{"compound": "InGa5AsSb5", "space_group": "Cm", "method": "PBEsol", "remark": "doubtful: it includes the strain energy of another functional's geometry", "alloy formation enthalpy from the Cm parent compounds Ga6AsSb5 and In6AsSb5 [meV atom⁻¹]": 7.087}